Calculated properties

| compound | symmetry | system | theory | remark | result |
|---|---|---|---|---|---|
| InCuAgF₆ (110) surface | C2/c | terminated by CuF₂ (out of CuInF₃), with F, InF (out of CuInF₃) and Ag₂F₄ beneath | DFT-r2SCAN | - | outer atoms move out from slab middle (Cu) -0.38 Å |
| baddeleyite-type hafnium(IV) oxide | - | Nᵢ, at the chemical potential limit most favorable to the defect | r2SCAN with HSE06 band edges | further charges may be stable | formation energy with Fermi level in mid gap 5.27 eV |
| Sn₂Be₂As₃P (100) surface | C2 | terminated by half a plane of As, with BeSn beneath, from the bulk band edges | DFT-HSE06 | - | ionization potential 5.42 eV |
| wurtzite cadmium(II) selenide | P6₃mc | As_Se | r2SCAN+rVV10 with HSE06 band edges | - | emission width at 300 K (electron capture at charge 0) 0.23 eV |
| ZrBa₆S₈ (210) surface | Fm3̄m | S-terminated, with 2 Ba (out of Ba₄S₂) and S beneath, from the bulk band edges | r2SCAN+rVV10 | - | ionization potential 4.42 eV |
| RhRuCoNb | Pmmm | - | DFT-r2SCAN | - | volume 13.9 Å³ per atom |
| Sb2O3 | Pccn | Eu on Sb's site, in the growth that favours it most | r2SCAN with HSE06 band edges | further charges may be stable | formation energy with Fermi level at valence band top (charge 0) 1.33 eV; formation energy with Fermi level at valence band top (charge -1) 2.85 eV |
| PtLa₂BaO₅ | P4/mbm | K_Ba, at the chemical potential limit most favorable to the defect | r2SCAN with HSE06 band edges | further charges may be stable | formation energy with Fermi level in mid gap -1.00 eV |
| GaAgSeS (111̄) surface | Cc | Ag-terminated, with S beneath, from the bulk band edges | DFT-r2SCAN | - | ionization potential 5.53 eV |
| LaV2O6(IO3) | Pbcm | Si on V's site, site 4c at 0.47 0.25 0 | r2SCAN with HSE06 band edges | further charges may be stable | unpaired electrons (charge 0) 1; unpaired electrons (charge -1) 0.00 |
| Hf₃O₃N₂ | Cmcm | V_N | r2SCAN with HSE06 band edges | further charges may be stable | transition level above valence band (+3/+2) 1.51 eV; transition level below conduction band (+3/+2) 3.06 eV; transition level above valence band (+2/+1) 2.04 eV; transition level below conduction band (+2/+1) 2.54 eV; transition level above valence band (+1/0) 3.89 eV; transition level below conduction band (+1/0) 0.69 eV |
| AlGa₃N₄ | P4̄3m | V_N | DD-RSH-CAM | - | transition level above valence band (0/-1) 4.09 eV; transition level below conduction band (0/-1) 0.05 eV |
| La2O2(O2) | C2/m | C on O's site, site 4i at 0.43 0 0.57 | DFT-HSE06 | - | transition level above valence band (-1/-2) 4.29 eV; transition level below conduction band (-1/-2) 0.99 eV |
| FeBaF₄ (010) surface | Cmc2₁ | F-terminated, with F and Ba beneath | r2SCAN+U | - | outer atoms move out from slab middle (F) -0.06 Å |
| rhombohedral yttrium oxide fluoride | - | Yᵢ | DD-RSH-CAM | - | transition level above valence band (+3/+2) 5.66 eV; transition level below conduction band (+3/+2) 2.87 eV; transition level above valence band (0/-1) 7.50 eV; transition level below conduction band (0/-1) 1.04 eV |
| GeTe (germanium(II) telluride) | Cmcm | - | r2SCAN+rVV10 | - | exfoliation energy 24.3 meV/Å²; exfoliation energy 109 meV/atom; exfoliation energy from a better stacking 29.2 meV/Å² |